Calculated properties

Within r2SCAN+U, CuMgCoF$_{6}$ (space group C2/c) is found to have a per-axis rms displacement of Cu atoms from equilibrium at 0 K of 0.041 Å, a per-axis rms displacement of Mg atoms from equilibrium at 0 K of 0.052 Å, a per-axis rms displacement of Co atoms from equilibrium at 0 K of 0.043 Å and a per-axis rms displacement of F atoms from equilibrium at 0 K of 0.061 Å.
Within r2SCAN+U, SrMn(SeO$_{4}$)$_{2}$ (space group R-3) is found to have a per-axis rms displacement of Sr atoms from equilibrium at 0 K of 0.051 Å, a per-axis rms displacement of Mn atoms from equilibrium at 0 K of 0.047 Å, a per-axis rms displacement of Se atoms from equilibrium at 0 K of 0.038 Å and a per-axis rms displacement of O atoms from equilibrium at 0 K of 0.065 Å.
Bi$_{3}$InMo$_{2}$O$_{12}$ (space group C2/c) was studied in r2SCAN meta-GGA, where its per-axis rms displacement of Bi atoms from equilibrium at 0 K equals 0.032 Å, its per-axis rms displacement of In atoms from equilibrium at 0 K equals 0.034 Å, its per-axis rms displacement of Mo atoms from equilibrium at 0 K equals 0.037 Å and its per-axis rms displacement of O atoms from equilibrium at 0 K equals 0.063 Å.
Within r2SCAN meta-GGA, Cu6TaVS8 (space group P-4m2) is found to have a per-axis rms displacement of Cu atoms from equilibrium at 0 K of 0.050 Å, a per-axis rms displacement of Ta atoms from equilibrium at 0 K of 0.030 Å, a per-axis rms displacement of V atoms from equilibrium at 0 K of 0.039 Å and a per-axis rms displacement of S atoms from equilibrium at 0 K of 0.050 Å.